First-principles data

(101) surface of α-cristobalite SiO2 with 4.9 Q³ silanols/nm², band of the bend of OH bonded to Hf and Si (mixed with the Si-O stretch of OH bonded to Si; bend of OH bonded to Si; the higher in wavenumber of 2 such; 2 modes per cell) at the reacting site before the step Hf-O-H* + HfCl4 → Hf-O-HfCl3* + HCl (earlier: HfCl4 binds at O-H and loses Cl as HCl, then H2O replaces the grafted group's Cl with OH, releasing HCl (three times)), lateral cell size 1.6 nm² by PBEsol (remark: such values missed their lab check in r2SCAN+rVV10) → intensity-weighted centroid of the harmonic frequencies 973 cm^-1